Hf2Ag in I4/mmm (at 6 GPa) was studied in GGA-PBEsol, where its dilatation ΔV/V equals -4.259 %. Within GGA-PBE, HfZr3O8 in R-3m (at 2.5 GPa) is found to have a dilatation ΔV/V of -1.016 %. InGa3Se3S in P3m1 (at 4 GPa) was studied in PBE+D3(BJ), where its dilatation ΔV/V equals -9.159 %. Sb₃GaAs₄ in P3m1, trigonal (pressurized to 2 GPa) was studied in GGA-PBEsol, where its dilatation ΔV/V equals -5.508 %. Within GGA-PBEsol, yttrium orthotantalate in P4̄m2, tetragonal (pressurized to 1.5 GPa) is found to have a dilatation ΔV/V of -0.781 %. Cu₂PbPAs in P4mm, tetragonal (pressurized to 4 GPa) was studied in GGA-PBE, where its dilatation ΔV/V equals -6.080 %. Ge₅Se₂Te₃ in R3̄m, rhombohedral (pressurized to 2 GPa) was studied in r²SCAN, where its dilatation ΔV/V equals -3.229 %. SrNi2Ge2 in I4/mmm (at 9 GPa) was studied in GGA-PBE, where its dilatation ΔV/V equals -9.011 %.